First-principles data

When water attack on Si(GeH<sub>3</sub>)(OH)<sub>2</sub>–H (molecular model of SiGe) with Si–H bond scission in the aqueous phase (in neat water with 3 additional explicit waters, associative route) is calculated with ωB97M-V/C-PCM//B3LYP-D4 (remark: this method missed its lab check), the G(reactant complex) − G(separated reactants) at 25 °C is 10.4 kJ mol⁻¹, the relative Gibbs energy of the intermediate adduct (25 °C, separated reactants taken as zero) is 92.5 kJ mol⁻¹, the G(TS2) − G(separated reactants) for the Si–H bond-breaking and H-transfer step at 25 °C is 102.1 kJ mol⁻¹ and the Gibbs free energy of the product complex relative to the separated reactants at 25 °C is -73.7 kJ mol⁻¹. When aqueous [Sn(C3H4N2)(H2O)3]²⁺ (distorted seesaw, singlet, ligand bound by 1 ring N, protonated at ring N; ligand, in any protonation state: pyrazole) is calculated with ωB97M-V/SMD//B3LYP-D4 with no outer waters, the IAO charge on Sn is 1.23 e, the intrinsic atomic orbital charge on the pyrazole ligand is 0.29 e, the mean IAO fragment charge per aquo ligand is 0.16 e and the maximum hydrogen IAO charge is 0.447 e. We ran r2SCAN+rVV10 on perovskite-type PbTiO<sub>3</sub> ((001) film at +3% biaxial strain, space group Pmc21, pseudocubic axes a ≤ b) (remark: not checked against measurements; functionals give different space groups; the cell is polar, so this may be a frozen ferroelectric's response) and found that its formal-charge ionic polarization is 57.4 μC cm⁻². We ran r2SCAN+rVV10 on a free-standing (001) film of 12 cation layers cut from polar orthorhombic (Pca21) ZrO2 (polar axis c, 1×2 cell, with 1 × (O²⁻ added on the positive face and O²⁻ taken off on the negative face) per 53 Å² cell) (remark: not checked against measurements; rough, as the bare film leaves this phase) and found that its energy change relative to the bare film per pair of surface charges added (negative = favorable) is 0.579 eV. When the gas-phase ligand exchange RhCl3 + Al(C2H5)3 → Rh(C2H5)Cl2 + Al(C2H5)2Cl is calculated with CCSD(T)//ωB97X-D3(BJ) (remark: not checked against measurements; a ground state's spin is unsure), the ΔH<sub>rxn</sub> at 298 K is -216.2 kJ mol⁻¹. We ran HSE06 on r2SCAN geometries on an O atom (bonded to 4 In at 2.16 to 2.27 Å) in amorphous oxide of In and Ga in the atomic ratio 3:1 (defect-free quenched configuration #1) (remark: such values missed their lab check; a learned potential made the glass; the sign means little, as η is near 1) and found that its ¹⁷O quadrupolar coupling constant C_Q is 1.32 MHz. When O interstitial near the amorphous HfO<sub>2</sub>/amorphous InGaZnO<sub>4</sub> interface (0.5 Å into the amorphous HfO2 from interface 1, bonded to 1 Hf + 1 O + 1 Zn at charge 0, bonded to 1 Hf + 1 In + 1 Zn at charge -2) is calculated with HISS (remark: one site in one model; a metastable level in HSE06; its depth differs with its charge; the same calculation in HSE06 missed its lab check), the trap energy E<sub>T</sub> − E<sub>V</sub> for the 0/-1 transition, with respect to the a-InGaZnO<sub>4</sub> valence band is 3.09 eV. We ran RPBE + transition-state theory with a kT/h prefactor on a near-interface As dangling-bond trap with Al, Ga and In back bonds (one of each) for Al<sub>2</sub>O<sub>3</sub> on As-terminated In<sub>0.5</sub>Ga<sub>0.5</sub>As(001) (1.1 Å into the In0.5Ga0.5As from interface 1, the upper As-terminated (001) face of In0.5Ga0.5As against Al2O3, total charge 0, reaction: As• + H2 → As-H + H) (remark: one path at one site in one model; the released atom ends up bonded, not free; not checked against measurements) and found that its log10(k<sub>f</sub>/s⁻¹) with zero-point energy correction at 125 °C is 5.9, its log10(k<sub>f</sub>/s⁻¹) with zero-point energy correction at 400 °C is 9.0, its decadic logarithm of the ZPVE-corrected rate constant of the reverse reaction in s⁻¹ at 125 °C is 3.6 and its decadic logarithm of the ZPVE-corrected rate constant of the reverse reaction in s⁻¹ at 400 °C is 7.6. We ran r2SCAN+rVV10 on a free-standing HfO<sub>2</sub> slab (parent phase: polar orthorhombic Pca21, orientation: (111), cation layers: 5) (polarization along c, chlorine substituted for oxygen 2:1 on both surfaces, 1 O replaced per surface per 45 Å² cell) (remark: not checked against measurements) and found that its mean bond length of chlorine with 2 cation neighbours on the positively polarised face is 2.69 Å, its average net atomic charge (Bader) of chlorine with 2 cation neighbors at the polarization's positive face is -0.69 e, its mean bond length of chlorine with 3 cation neighbours on the positively polarised face is 2.73 Å, its average net atomic charge (Bader) of chlorine with 3 cation neighbors at the polarization's positive face is -0.70 e, its mean bond length of oxygen with 2 cation neighbours on the positively polarised face is 1.98 Å and its average net atomic charge (Bader) of oxygen with 2 cation neighbors at the polarization's positive face is -1.25 e. When H<sub>3</sub>O⁺-mediated Si–N bond hydrolysis in Si(CH<sub>3</sub>)(NH<sub>2</sub>)<sub>2</sub>–NHSiH<sub>3</sub> (SiCN cluster model) in aqueous solution (3 additional explicit water molecules, 1 M etchant, associative mechanism) is calculated with ωB97M-V/C-PCM//B3LYP-D4 (remark: this method missed its lab check; in ωB97M-V/SMD it lies below a neighboring minimum, so is no barrier from that side), the relative free energy of the second transition structure (H transfer) at 25 °C, with the sum of the isolated reactants set to zero is -9.2 kJ mol⁻¹. When a Ga atom (bonded to 5 O; 3.53 Å from the defect) at an O vacancy holding two H (charge 0; as two H on metals; the missing O was bonded to 3 Zn; nearest metals Zn at 1.6 Å, Zn at 2.1 Å, Zn at 2.3 Å, Zn at 3.1 Å and In at 3.7 Å) in melt-quenched amorphous InGaZnO<sub>4</sub> (quench rate 270 K/ps) is calculated with DFT-r2SCAN (remark: such values missed their lab check; a learned potential made the glass), the ⁷¹Ga NMR quadrupolar coupling parameter C_Q is 13.2 MHz and the η<sub>Q</sub> is 0.37. We ran optB88-vdW//rev-vdW-DF2 on the dissociation of Rh(acac)3* into Rh(acac)2* and acac* on Rh(111) with 5.1 preadsorbed H atoms per nm² (1.57 nm² cell, acac: acetylacetonate) (remark: the same calculation in rev-vdW-DF2 missed its lab check on clean surfaces' barriers; any barrier to entering the layer is left out; DFT didn't follow the whole path) and found that its transition-state energy referenced to the vapor-phase reactant is -1.48 eV. We ran ωB97M-V//ωB97X-D3(BJ) on gaseous Co(SiH3)⁺ (cation of: (silyl)cobalt) and found that its lowest-energy spin multiplicity is 4. When Cl⁺ elimination from NbCl<sub>5</sub>⁺ in vacuum to yield NbCl<sub>4</sub> is calculated with ωB97M-V//ωB97X-D3(BJ) (remark: not checked against measurements), the 0 K dissociation energy is 5.52 eV. We ran ωB97M-V/SMD//B3LYP-D4 on intermediate 2 of the aqueous Si(OH)<sub>3</sub>-SnH<sub>3</sub> + HF reaction (Si-Sn bond breaking, cluster model of SiGeSn) (3 further explicit waters, etchant at 1 mol/L, associative path; at this point: with the bond broken and a new group on the center) and found that its partial charge on the central Si from IAO population analysis is 2.01 e, its leaving-tin IAO charge is -0.11 e and its Wiberg bond order (WBO) of the new silicon–fluorine bond is 0.62. We ran PBEsol + Boltzmann transport with a constant mean free path on MgHg<sub>2</sub> [I4/mmm, No. 139] (r2SCAN-optimized geometry) (remark: not checked against measurements) and found that its [ρ(B) − ρ(0)]/ρ(0) (orbital, B ⊥ J, mean of three axes, Bλ = 100 T nm) is 1.9 %, its [ρ(B) − ρ(0)]/ρ(0) (orbital, B ⊥ J, mean of three axes, Bλ = 1000 T nm) is 44 %, its orbital magnetoresistance with field parallel to current (average of three axes, B times mean free path = 100 T nm) is 1.1 % and its orbital magnetoresistance with field parallel to current (average of three axes, B times mean free path = 1000 T nm) is 19 %. We ran r2SCAN+rVV10 on the reaction PH2C(CH3)3(g) → PH2* + C(CH3)3* (dissociative adsorption) at two bonded surface atoms (bare Ge and bare Ge) on otherwise H-covered Ge(110) (1.36 nm² cell) and found that its zero-point vibrational energy (ZPVE) correction to the adsorption energy of the reactant before it reacts is 0.04 eV and its ZPE contribution to the overall reaction energy, from the separated reactants to the product is -0.01 eV. We ran rev-vdW-DF2 on the elementary step CCCHO* + * → CCCO* + H* on Ru(10-15) (remark: this method missed its lab check) and found that its activation barrier relative to the adsorbed reactant is 0.56 eV. We ran DFT (LDA) on perovskite SrTiO<sub>3</sub> with 2 substitutional Ga_Ti and 1 V_O in 4 formula units (lowest arrangement found, stress-free, space group Amm2, pseudocubic axes a ≤ b ≤ c) (remark: not checked against measurements; its symmetry isn't settled; omits the quantum motion that keeps real SrTiO3 non-polar; includes local shifts around the defects) and found that its average polar displacement of Ti along a is 0.000 Å, its average b-axis polar displacement of titanium atoms is 0.000 Å, its average polar displacement of Ti along c is 0.066 Å and its formal-charge ionic polarization is 6.4 μC cm⁻². We ran DFT-r2SCAN on H interstitial near the amorphous Al<sub>2</sub>O<sub>3</sub>/amorphous InGa<sub>3</sub>Zn<sub>2</sub>O<sub>8</sub> interface (d = 2.4 Å from interface 2 into a-Al<sub>2</sub>O<sub>3</sub>, bonding: 1 O (q = +1), 2 Al (q = -1), E<sub>F</sub> = VBM of a-InGa<sub>3</sub>Zn<sub>2</sub>O<sub>8</sub>, reference: molecular H<sub>2</sub>) (remark: one site in one model; not checked against measurements) and found that its E<sub>form</sub>(q = +1) is -2.52 eV, its E<sub>form</sub>(q = 0) is 2.19 eV and its E<sub>form</sub>(q = -1) is 3.73 eV. When In–Br bond scission on electron attachment to gas-phase InBr giving In⁻ and neutral Br is calculated with r2SCAN-D4//ωB97X-D3(BJ) (remark: not checked against measurements; an atom's spin-orbit lowering may be too small), the thermodynamic energy threshold E<sub>thr</sub> at 0 K is 3.49 eV. We ran transition-state theory on r2SCAN+rVV10 on the reaction HfCp(NMe2)3 → C11H22HfN3* + H* (by C-H scission; HfCp(NMe2)3 = (cyclopentadienyl)tris(dimethylamido)hafnium) at a full inhibitor layer of (dimethylamino)trimethylsilane (bound by SiMe3(NMe2) → SiC5H14N* + ½ H2; 2.0 per nm²) on bare W(110) (1.48 nm² cell, gas at 10 Pa) (remark: not checked against measurements; the inhibitors move aside, over an unknown barrier; with estimated vibrations) and found that its Arrhenius activation energy for reaction from the adsorbed state (250 °C) is 1.03 eV, its lg(A/s⁻¹) for the forward reaction of the adsorbed reactant, T = 250 °C is 8.2, its log10 of the first-order rate constant for reaction of the adsorbed species, in s⁻¹, at 250 °C is -1.7, its log10 k<sub>r</sub> (reverse reaction, k<sub>r</sub> in s⁻¹) at 250 °C is 3.3 and its log10 of the reactive sticking coefficient at 250 °C is -15.3. When O3 adsorbed on bare cubic TaN(100), distorted (coverage 0.65 per nm², intact) is calculated with r2SCAN+rVV10 (remark: the thin slab distorts; the surface is metastable, as it has a lower form; at best metastable, as a reacted form is lower in r2SCAN+rVV10), the surface deformation energy is 0.83 eV, the E(adsorbate in adsorbed geometry) − E(relaxed free adsorbate) is 1.45 eV, the interaction energy between the deformed adsorbate and the deformed surface is -8.36 eV, the ΔE<sub>c</sub>,nl on adsorption (nonlocal dispersion term) is -0.19 eV, the change in zero-point energy upon adsorption is 0.03 eV and the highest normal-mode wavenumber of the adsorbate in the harmonic approximation is 825 cm^-1. When Ir(211): IrO(acac)* -> IrO* + acac* (acac: acetylacetonate) is calculated with rev-vdW-DF2 (remark: the barrier may be too low, as DFT didn't follow the whole path), the breaking Ir-O bond distance at the TS is 3.15 Å, the magnitude of the TS imaginary frequency with the slab atoms held fixed is 38 cm^-1, the net Bader charge of the adsorbate at the transition state is -0.97 e and the ΔZPE‡ (forward) is -0.01 eV.